| compound | system | functional | remark | total intrinsic atomic orbital charge on the outer waters [e] |
|---|---|---|---|---|
| aqueous [MnBr(H2O)5]⁺ | octahedral, sextet | ωB97M-V/SMD//B3LYP-D4 with 12 explicit outer waters | - | 0.37 |
| Cd(C<sub>2</sub>O<sub>4</sub>)<sub>2</sub>(H<sub>2</sub>O)<sub>2</sub>²⁻ (aq) | octahedral, singlet, ligand bound by 4 carboxyl O; ligand, in any protonation state: oxalate | ωB97M-V/SMD//B3LYP-D4 with 12 explicit outer waters | - | -0.34 |
| [WCl<sub>5</sub>(H<sub>2</sub>O)]− in water | six-coordinate octahedral, total spin 1 | ωB97M-V/SMD//B3LYP-D4 with 12 explicit outer waters | a species may have a lower form | 0.05 |
| aqueous [Au(C3H4N2)2]⁺ | linear, singlet, ligand bound by 2 ring N, protonated at ring N ×2; ligand, in any protonation state: imidazole | ωB97M-V/SMD//B3LYP-D4 with 12 explicit outer waters | - | 0.12 |
| aqueous [Au(C5H7O2)(OH)]⁻ | linear, singlet, ligand bound by 1 C; ligand, in any protonation state: acetylacetonate | ωB97M-V/SMD//B3LYP-D4 with 12 explicit outer waters | - | -0.46 |
| aqueous [Ca(C4H5O6)(H2O)7]⁺ | square antiprismatic, singlet, ligand bound by 1 carboxyl O, protonated at alcohol O ×2 and carboxyl O; ligand, in any protonation state: L-tartrate | ωB97M-V/SMD//B3LYP-D4 with 12 explicit outer waters | - | 0.31 |
| tetracation [Ti(NH<sub>3</sub>)(H<sub>2</sub>O)<sub>6</sub>]⁴⁺ in an aqueous medium | capped-trigonal-prismatic coordination, singlet spin state | ωB97M-V/SMD//B3LYP-D4 with 12 explicit outer waters | - | 1.25 |
| aqueous [WO3(C2H4O2)(H2O)]²⁻ | octahedral, singlet, ligand bound by 2 alcohol O; ligand, in any protonation state: ethylene glycol | ωB97M-V/SMD//B3LYP-D4 with 12 explicit outer waters | - | -0.53 |
| aqueous [Au(C2H3O2)(OH)(H2O)2]⁺ | square planar, singlet, ligand bound by 1 carboxyl O; ligand, in any protonation state: acetate | ωB97M-V/SMD//B3LYP-D4 with 12 explicit outer waters | - | 0.36 |
| Sn(C<sub>10</sub>H<sub>12</sub>N<sub>2</sub>O<sub>8</sub>)²⁻ (aq) | roughly trigonal prismatic, singlet, ligand bound by 2 amine N and 4 carboxyl O; ligand, in any protonation state: ethylenediaminetetraacetate | ωB97M-V/SMD//B3LYP-D4 with 12 explicit outer waters | - | -0.70 |
| aqueous [Mn(H<sub>2</sub>PO<sub>4</sub>)<sub>2</sub>(H<sub>2</sub>O)<sub>4</sub>] complex | octahedral, sextet, ligand bound by 2 phosphoryl O, protonated at phosphoryl O ×4; ligand, in any protonation state: phosphate | ωB97M-V/SMD//B3LYP-D4 with 12 explicit outer waters | - | 0.24 |
| [Ba(C<sub>6</sub>H<sub>4</sub>O<sub>2</sub>)(OH)(H<sub>2</sub>O)<sub>6</sub>]− in water | capped square antiprismatic, singlet, ligand bound by 2 phenolic O; ligand, in any protonation state: catecholate | ωB97M-V/SMD//B3LYP-D4 with 12 explicit outer waters | - | -0.34 |
| aqueous [Sr(C<sub>2</sub>H<sub>4</sub>NO<sub>2</sub>)(OH)(H<sub>2</sub>O)<sub>6</sub>] complex | dodecahedral, singlet, ligand bound by 1 carboxyl O; ligand, in any protonation state: glycinate | ωB97M-V/SMD//B3LYP-D4 with 12 explicit outer waters | - | -0.24 |
| aqueous [CuBr2]⁻ | linear, singlet | ωB97M-V/SMD//B3LYP-D4 with 12 explicit outer waters | - | -0.20 |
| aqueous [WO<sub>2</sub>(C<sub>2</sub>H<sub>3</sub>O<sub>2</sub>)(OH)(H<sub>2</sub>O)<sub>2</sub>] complex | octahedral, singlet, ligand bound by 1 carboxyl O; ligand, in any protonation state: acetate | ωB97M-V/SMD//B3LYP-D4 with 12 explicit outer waters | - | 0.14 |
| aqueous [Pt(C<sub>3</sub>H<sub>2</sub>O<sub>4</sub>)(OH)<sub>2</sub>(H<sub>2</sub>O)<sub>2</sub>] complex | octahedral, singlet, ligand bound by 2 carboxyl O; ligand, in any protonation state: malonate | ωB97M-V/SMD//B3LYP-D4 with 12 explicit outer waters | - | 0.15 |
| Hf(C<sub>3</sub>H<sub>2</sub>O<sub>4</sub>)<sub>2</sub>(OH)<sub>2</sub>²⁻ (aq) | octahedral, singlet, ligand bound by 4 carboxyl O; ligand, in any protonation state: malonate | ωB97M-V/SMD//B3LYP-D4 with 12 explicit outer waters | - | -0.47 |